Computed values

| crystal | system | functional | remark | ¹⁷O quadrupolar coupling constant C_Q [MHz] | quadrupolar asymmetry parameter ηQ |
|---|---|---|---|---|---|
| amorphous InGaZnO4 of low density (4.75 g/cm³) | O atom (bonded to 3 In and 1 Ga; 2.70 Å from the defect) at an O vacancy (charge +2; the missing O was bonded to 3 In; nearest metals In at 2.2 Å, In at 2.3 Å, In at 2.6 Å, Ga at 3.3 Å and Zn at 3.7 Å) | r²SCAN | such values missed their lab check; a learned potential made the glass; includes a lasting rearrangement of the glass | -1.88 | 0.49 |